crystal  system  method  remark  calculated band gap (of a single domain, on the supercell's k-mesh) [eV]  calculated band gap (with the walls, on the supercell's k-mesh) [eV]  valence band edge relative to a single domain's [eV]  conduction band edge relative to a single domain's [eV]
(21-30)-oriented 180° domain wall in AlN with the wurtzite structure  stepped IDB* (a kink each 2½ cells), propagating through movement of those kinks, under +2% c-plane biaxial strain  r²SCAN+rVV10  not checked against measurements; small changes of the gap are unreliable  4.47  4.36  0.08  -0.03